Calculations on Zr<sub>3</sub>WSSe<sub>7</sub> (Pm) (using the Mo<sub>3</sub>WSSe<sub>7</sub> cell parameters) with r²SCAN+rVV10 yield an average nearest-neighbor distance ⟨d<sub>NN</sub>⟩ of 2.534 angstrom and a ⟨d⟩ from the Zr site to its 6 NNs of 2.602 angstrom. Calculations on Ir2ZnGa (Fm-3m) with GGA-PBEsol yield an intrinsic resistivity at 300 K of 3 uOhm cm. With GGA-PBEsol, we obtain for TiRuAl<sub>2</sub> (F-43m) (at 12 GPa) (remark: without LO-TO splitting) an ω<sub>max</sub>(Γ) of 416 cm^-1. With PET-OMat-S (machine-learned potential), we obtain for V<sub>6</sub>CuAg<sub>3</sub> (Amm2) a G<sub>Hill</sub> of 38.09 GPa, an E<sub>VRH</sub> of 104.2 GPa, a maximum zone-centre phonon frequency ω<sub>max</sub> of the modelled cell of 301.6 cm^-1, an E<sub>mix</sub> (ref. V<sub>3</sub>Ag<sub>2</sub> and V<sub>3</sub>Cu<sub>2</sub>, both I4/mmm) of 29.18 meV atom⁻¹, a Voigt-Reuss-Hill Poisson ratio ν<sub>VRH</sub> of 0.368 and an isotropic aggregate V<sub>P</sub> of 4.820 km s⁻¹.